Calculated properties

gaseous Cr(CO)4(PH3), name: tetracarbonyl(phosphine)chromium; ωB97X-D3(BJ); E_ZPE: 1.698 eV
gaseous HfCl3(hmds)⁺, doublet, cation of: (bis(trimethylsilyl)amido)trichlorohafnium; ωB97X-D3(BJ); E_ZPE: 6.361 eV
gaseous TePhCl⁺, doublet, cation of: chloro(phenyl)tellurium; ωB97X-D3(BJ); E_ZPE: 2.518 eV
gaseous Mg(SiMe3)2⁻, doublet, anion of: bis(trimethylsilyl)magnesium; ωB97X-D3(BJ); E_ZPE: 6.028 eV
gaseous La(NH2)(NEtMe)2, name: amidobis(ethylmethylamido)lanthanum; ωB97X-D3(BJ); E_ZPE: 6.625 eV
gaseous V(NtBu)F3, name: (tert-butylimido)trifluorovanadium; ωB97X-D3(BJ); E_ZPE: 3.676 eV
gaseous PdCl2(cod), name: dichloro(1,5-cyclooctadiene)palladium; ωB97X-D3(BJ); E_ZPE: 5.127 eV
gaseous YH(NEtMe)2, name: bis(ethylmethylamido)hydridoyttrium; ωB97X-D3(BJ); E_ZPE: 6.121 eV